First-principles data

PET-OMat-S (machine-learned potential) predicts that NaAsSe2 (space group R-3m) has an elastic stiffness coefficient c44 of 21.47 GPa, a Poisson's ratio (Hill) of 0.252, an isotropic aggregate V_P of 3.979 km/s, a v_t (polycrystal) of 2.292 km/s and a Debye temperature Θ_D from the average sound velocity of 263.8 K.
MS0 predicts that ScIr2AuB2 (space group Cmmm) (remark: doubtful: it includes the strain energy of another functional's geometry) has a formation energy from the elements of -0.34 eV per atom.
DFT-HSE06 predicts that AgZnSH (space group R-3m) (on the lattice of NaZnSH) has a computed lowest direct band-gap energy E_dir of 2.964 eV.
DFT-PBEsol gives ordered In0.5Ga0.5P0.5Sb0.5 (space group R3m) (on the lattice of InAlPSb) a wavenumber of the lowest-lying optical phonon at the Brillouin zone centre (negative if imaginary) of 31.87 cm⁻¹.
DFT-r2SCAN predicts that NbCoCu4 (space group F-43m) (remark: without LO-TO splitting) has a highest optical phonon frequency at Γ of 410 cm⁻¹.
DFT-r2SCAN gives ScZn2SbO6 (space group R3) (+2.4% uniaxial strain along [0001]) a ΔE vs. the undeformed cell of 4.068 meV/atom and an axial stress under uniaxial loading (tensile positive) of 4.935 GPa.
PET-MAD-S 1.6 (machine-learned potential) gives Mg2Y2CuAu3 (space group I4mm) an average volume per atom of 20.0 Å3/atom.
DFT-HSE06 gives ordered Sr0.5Ca1.5Mg3Ga (space group R3m) a mean density of states in a window of roughly ±0.4 eV centred on E_F of 0.514 states/eV per atom.
DFT-r2SCAN gives In5N2As3 (space group I-4m2) (remark: doubtful) a wavenumber of the lowest-lying optical phonon at the Brillouin zone centre (negative if imaginary) of 41.39 cm⁻¹.
DFT-PBEsol predicts that LaScSb (space group I4/mmm) has an average volume per atom of 27.7 Å3/atom.
CHGNet 0.3.0 (machine-learned potential) gives MgTaIr2 (space group Fm-3m) a wavenumber of the lowest-lying optical phonon at the Brillouin zone centre (negative if imaginary) of 68.78 cm⁻¹.
DFT-PBEsol predicts that TaPd (space group P4/nmm) (-1.5% biaxial strain in the (001) plane) has a mean density of states in a window of roughly ±0.2 eV centred on E_F of 0.541 states/eV per atom, a ΔE vs. the undeformed cell of 7.448 meV/atom and a direction-averaged in-plane stress σ_ip (positive for tension) of -4.780 GPa.